Relaxed structures from a DFT study of Si on In's site next to a vacancy of In in InGaAs2 (P-4m2); In and Ga in alternate (001) planes (the real alloy is mostly random)

They can include metastable forms, forms that only their symmetry keeps from distorting, and reference structures, such as a clean host or a free molecule. Many lattices were held, and may come from another functional. Learned potentials proposed many of the starting structures, and made any amorphous part.

A supercell with the defect (108 As, 54 Ga, 52 In and 1 Si atoms, charge -2), relaxed in r2SCAN:
215
Lattice="12.459 -12.459 0 12.459 12.459 0 0 0 17.7673" pbc="T T T"
In 8.309 -4.171 0
In 12.459 -4.192 0.006
In 16.62 -4.183 0
In 20.795 -4.116 0.001
In 8.274 0.003 0.022
In 12.448 0.002 0.003
In 8.31 4.176 0.002
In 12.459 4.195 0.009
In 16.62 4.187 0
In 12.441 -8.481 0.093
In 12.442 8.484 0.102
As 12.423 -10.757 1.374
As 12.421 10.75 1.4
As 4.119 -1.891 1.459
As 4.121 1.891 1.457
As 12.455 -6.284 1.587
As 16.607 -6.281 1.597
As 8.31 -6.244 1.603
As 8.316 -2.084 1.602
As 12.462 -2.091 1.598
As 16.623 -2.087 1.6
As 20.801 -2.042 1.604
As 20.798 2.047 1.601
As 8.316 2.088 1.604
As 12.462 2.092 1.6
As 16.622 2.092 1.6
As 8.311 6.249 1.606
As 12.455 6.284 1.593
As 16.606 6.285 1.598
Ga 14.372 -10.464 2.819
Ga 14.373 10.448 2.83
Ga 10.503 -10.402 2.869
Ga 14.52 -6.264 2.95
Ga 6.229 -6.221 2.945
Ga 18.725 -2.077 2.935
Ga 6.204 -2.024 2.89
Ga 6.204 2.021 2.891
Ga 18.724 2.071 2.934
Ga 6.228 6.215 2.946
Ga 10.501 10.383 2.882
Ga 10.394 -6.251 2.958
Ga 10.393 -2.086 2.963
Ga 14.544 -2.088 2.953
Ga 10.393 2.078 2.964
Ga 14.544 2.081 2.953
Ga 10.394 6.241 2.962
Ga 14.52 6.255 2.953
As 14.541 -8.378 4.239
As 14.544 8.365 4.247
As 10.392 -8.334 4.288
As 10.381 -4.163 4.31
As 14.536 -4.173 4.304
As 18.694 -4.161 4.303
As 6.2 -4.113 4.263
As 2.07 -0.003 4.289
As 6.219 -0.001 4.308
As 10.386 -0.004 4.312
As 14.538 -0.003 4.308
As 18.698 -0.001 4.308
As 22.839 -0.003 4.287
As 6.2 4.109 4.265
As 10.381 4.154 4.313
As 14.536 4.164 4.306
As 18.694 4.157 4.302
As 10.391 8.32 4.299
In 8.326 -8.311 5.901
In 12.476 -8.326 5.879
In 16.587 -8.323 5.887
In 12.46 -4.164 5.918
In 16.617 -4.16 5.91
In 4.132 -4.134 5.89
In 8.282 -4.141 5.891
In 4.123 0.003 5.903
In 8.303 0.002 5.914
In 12.465 0.002 5.921
In 16.624 0.002 5.911
In 20.791 0.002 5.904
In 24.905 0.001 5.89
In 8.281 4.144 5.893
In 12.461 4.167 5.921
In 16.619 4.163 5.91
In 8.321 8.312 5.907
In 12.476 8.326 5.886
As 12.463 -10.386 7.519
As 8.303 -6.224 7.512
As 12.463 -6.25 7.516
As 16.609 -6.247 7.514
As 4.149 -2.07 7.523
As 8.298 -2.077 7.523
As 12.456 -2.081 7.529
As 16.612 -2.079 7.521
As 20.769 -2.072 7.529
As 4.149 2.076 7.521
As 8.299 2.08 7.525
As 12.457 2.083 7.531
As 16.612 2.084 7.523
As 20.77 2.078 7.527
As 8.302 6.224 7.517
As 16.61 6.248 7.516
As 12.463 6.251 7.522
As 12.463 10.39 7.521
Ga 10.391 -10.389 8.887
Ga 6.229 -6.226 8.878
Ga 10.383 -6.242 8.884
Ga 14.534 -6.244 8.881
Ga 2.072 -2.072 8.884
Ga 6.222 -2.078 8.882
Ga 10.377 -2.084 8.884
Ga 14.537 -2.083 8.882
Ga 18.692 -2.081 8.881
Ga 2.072 2.067 8.883
Ga 6.221 2.073 8.882
Ga 10.377 2.079 8.886
Ga 14.537 2.079 8.884
Ga 18.693 2.077 8.88
Ga 6.227 6.221 8.879
Ga 10.384 6.237 8.888
Ga 14.535 6.24 8.885
Ga 10.391 10.384 8.889
As 14.531 -8.317 10.247
As 10.37 -4.155 10.249
As 14.535 -4.162 10.238
As 18.693 -4.16 10.24
As 6.223 -4.149 10.246
As 2.073 -0.001 10.25
As 6.223 -0.002 10.239
As 10.373 -0.002 10.243
As 14.534 -0.002 10.237
As 18.692 -0.001 10.235
As 6.224 4.145 10.247
As 14.535 4.158 10.241
As 18.693 4.157 10.239
As 14.53 8.315 10.25
As 10.402 -8.316 10.257
As 22.856 -0.001 10.255
As 10.371 4.151 10.252
As 10.402 8.314 10.259
In 16.616 0.003 11.849
In 12.477 -8.357 11.897
In 12.456 -4.165 11.852
In 16.614 -4.154 11.852
In 4.146 -4.136 11.865
In 8.29 -4.141 11.873
In 20.772 -4.13 11.86
In 0.01 0.004 11.891
In 4.15 0.002 11.861
In 8.294 0.004 11.857
In 12.457 0.004 11.851
In 20.765 0.002 11.86
In 4.145 4.143 11.864
In 8.29 4.149 11.877
In 20.773 4.139 11.857
In 12.456 4.174 11.856
In 16.615 4.162 11.854
In 12.476 8.366 11.9
As 12.494 -10.413 13.535
As 8.311 -6.233 13.459
As 12.457 -6.24 13.458
As 16.606 -6.231 13.462
As 4.129 -2.063 13.48
As 8.273 -2.053 13.495
As 12.451 -2.077 13.457
As 16.612 -2.074 13.459
As 20.786 -2.064 13.473
As 4.13 2.069 13.479
As 8.272 2.06 13.496
As 12.451 2.084 13.459
As 16.612 2.079 13.46
As 20.785 2.072 13.47
As 8.311 6.241 13.461
As 12.457 6.249 13.461
As 16.605 6.239 13.463
As 12.493 10.423 13.537
Ga 10.387 -6.273 14.83
Ga 14.527 -6.259 14.825
Ga 18.689 -6.217 14.808
Ga 6.174 -2.08 14.844
Ga 10.372 -2.086 14.817
Ga 14.535 -2.082 14.814
Ga 18.703 -2.062 14.809
Ga 6.173 2.078 14.846
Ga 10.372 2.084 14.818
Ga 14.534 2.08 14.815
Ga 18.703 2.059 14.808
Ga 18.69 6.214 14.807
Ga 10.387 6.274 14.835
Ga 14.526 6.26 14.829
Ga 22.848 -1.938 14.903
Ga 22.847 1.942 14.897
Ga 2.117 1.963 14.948
Ga 2.114 -1.96 14.951
As 10.411 -8.346 16.163
As 14.489 -8.327 16.177
As 6.227 -4.167 16.167
As 10.384 -4.169 16.158
As 14.535 -4.165 16.163
As 18.7 -4.147 16.166
As 10.35 -0.001 16.167
As 14.542 -0.001 16.171
As 18.752 -0.001 16.183
As 18.699 4.145 16.165
As 6.227 4.166 16.169
As 10.385 4.168 16.161
As 14.535 4.165 16.165
As 14.488 8.331 16.181
As 10.412 8.35 16.168
As 6.076 -0.001 16.299
As 23.203 0.008 16.354
As 2.016 0.006 16.525
In 4.123 -4.093 17.738
Si 4.092 0 17.702
In 20.954 0.002 17.686
In 4.122 4.095 17.737
In 8.336 -8.338 17.765
In 16.652 0.002 17.76
